Formula  Space group  System  measured  Functional  Remark  Result
Pb3SnS4  R-3m  -  -  evGW@r2SCAN  -  computed band gap 0.49 eV
TiIrBi  F-43m  -  -  r²SCAN  -  bulk modulus K 152 GPa
monoclinic TiSrO3  P21/m, monoclinic  +3% axial strain in the [001] direction  unstrained TiSrO3 (Pm-3m): refractive index 2.3853 (at 640 nm); unstrained TiSrO3 (perovskite, Pm-3m): electronic permittivity 5.2  GGA-PBEsol  -  frequency of the lowest Γ-point optical mode (negative values denote imaginary frequencies) 60.72 cm^-1; one-third of the trace of the high-frequency dielectric tensor 3.570; mean long-wavelength refractive index 1.889
Cs3CuF6  P-1  at 4 GPa  -  LDA+U  -  largest local magnetic moment (spin contribution) 1.094 μB
trigonal Zn2Cu2CaBa  P-3m1, trigonal  -  -  PET-MAD-S 1.6 (machine-learned potential)  -  formation energy -0.16 eV per atom
rhombohedral ScSbCo2O6  R3, rhombohedral  -  -  PET-OMat-S (machine-learned potential)  not the ground state; without LO-TO splitting  highest phonon wavenumber at q = 0 (without LO–TO splitting) 663 cm^-1
tetragonal ZnLi2Br4  I-4, tetragonal  -  -  GGA-PBEsol  -  electron band mass 0.38 m0
trigonal Al4In2P3As3  P3m1, trigonal  +2% isotropic strain within the (0001) plane  -  HSE  without LO-TO splitting  highest phonon wavenumber at q = 0 (without LO–TO splitting) 457 cm^-1
monoclinic SrTlFCl2  P21/m, monoclinic  -  -  LDA  doubtful: it includes the strain energy of another functional's geometry  formation energy -2.32 eV per atom
tetragonal PdAu5  P4/mmm, tetragonal  -  -  r²SCAN  -  frequency of the lowest Γ-point optical mode (negative values denote imaginary frequencies) 40.00 cm^-1
tetragonal CuWNi2  P4/mmm, tetragonal  -  -  LDA  -  formation energy -0.02 eV per atom
CaMgAl4  F-43m  -  -  AM05  -  density of states within about 0.2 eV of the Fermi energy 0.441 states/eV per atom
cubic Pd2P  Fm-3m, cubic  with the lattice vectors of Cu2P  -  r2SCAN+rVV10  -  density of states within about 0.2 eV of the Fermi energy 0.554 states/eV per atom; average vF 6.860 10⁵ m/s; intraband plasma frequency ωp (isotropic average) 7.630 eV; bulk resistivity × MFP, directional mean 6.483 10⁻¹⁶ Ω m²
trigonal CuCoHf2Ge2  P3m1, trigonal  -  -  HSE  -  atomic volume 15.7 Å³ per atom
YPb  Cmcm  -  -  mBEEF  -  atomic volume 28.9 Å³ per atom
tetragonal PbBeSb2  I-42d, tetragonal  +2% isotropic strain within the (100) plane  -  r2SCAN+D3(BJ)  -  density of states within about 0.2 eV of the Fermi energy 0.102 states/eV per atom; E_strained − E_unstrained 5.064 meV per atom; mean biaxial stress (tension positive) 1.386 GPa
trigonal SnAgKF6  P312, trigonal  -  -  SevenNet-0+D3(BJ) (machine-learned potential)  -  formation energy -2.29 eV per atom
tetragonal InCuPt2  I4/mmm, tetragonal  -  -  AM05  -  formation energy -0.38 eV per atom
monoclinic ZnCu2SiS2Te2  C2, monoclinic  -  -  PET-OMat-S (machine-learned potential)  -  frequency of the lowest Γ-point optical mode (negative values denote imaginary frequencies) 60.98 cm^-1
Zr3Ti3Te4  Amm2  -1% uniaxial strain along [100]  -  rVV10  doubtful  density of states within about 0.2 eV of the Fermi energy 0.663 states/eV per atom
tetragonal ZnPd3In2  P4/mmm, tetragonal  -  -  r2SCAN+rVV10  -  formation energy -0.58 eV per atom
tetragonal Ta2BaO6  P4/mmm, tetragonal  -  -  HSE  -  frequency of the lowest Γ-point optical mode (negative values denote imaginary frequencies) 38.48 cm^-1
tetragonal Al3PdIr2  P4/mmm, tetragonal  with the lattice vectors of Ir2PdGa3  -  WC  -  density of states within about 0.2 eV of the Fermi energy 0.191 states/eV per atom
orthorhombic IrCoGe2  Pmn21, orthorhombic  -1% axial strain in the [010] direction  -  PET-MAD-S 1.6 (machine-learned potential)  -  frequency of the lowest Γ-point optical mode (negative values denote imaginary frequencies) 88.39 cm^-1
rhombohedral Zn3Cd4S5Te2  R3m, rhombohedral  under biaxial strain of +1% in the (0001) plane, other dimensions fixed  -  r2SCAN+rVV10  -  E_strained − E_unstrained 1.910 meV per atom; mean biaxial stress (tension positive) 1.208 GPa
InGa2N2As  Imm2  +0.75% biaxial strain in the (001) plane  -  MACE-MPA-0 (machine-learned potential)  doubtful: it relaxed to a cell whose proportions differ from the given one's by over 8%  frequency of the lowest Γ-point optical mode (negative values denote imaginary frequencies) 63.02 cm^-1
cubic WVNbTi  F-43m, cubic  under biaxial strain of +1.5% in the (001) plane, other dimensions fixed  -  PET-OMAD-S (machine-learned potential)  without LO-TO splitting  highest phonon wavenumber at q = 0 (without LO–TO splitting) 250 cm^-1
Ge3Si  P-4m2  at 4 GPa  -  r²SCAN  -  unit cell dimension a 3.907 Å; c-axis lattice parameter 5.514 Å; crystallographic density Dx 4.853 g/cm^3; average nearest-neighbor distance 2.382 Å; shortest bond length from Ge to its first coordination sphere 2.372 Å; largest Ge–ligand distance in the first coordination shell 2.410 Å
monoclinic In2ScBN4  C2/m, monoclinic  -  -  optB88-vdW  -  computed direct gap Eg,dir 0.410 eV
orthorhombic BiSbS2F2  Pmn21, orthorhombic  -  -  PET-MAD-S 1.6+D3(BJ) (machine-learned potential)  doubtful: the cell and its end members may not have kept one structure  ΔE_mix vs. Pnma BiSF and Pnma SbSF 5.712 meV per atom
monoclinic ordered Rb0.5Na0.5O3  C2/m, monoclinic  -  -  MACE-MPA-0 (machine-learned potential)  doubtful: it relaxed to a cell whose proportions differ from the given one's by over 8%  frequency of the lowest Γ-point optical mode (negative values denote imaginary frequencies) -126.4 cm^-1
cubic Ir7Fe  Fm-3m, cubic  under 20 GPa pressure  -  SevenNet-l3i5 (machine-learned potential)  not the ground state; without LO-TO splitting  highest phonon wavenumber at q = 0 (without LO–TO splitting) 220 cm^-1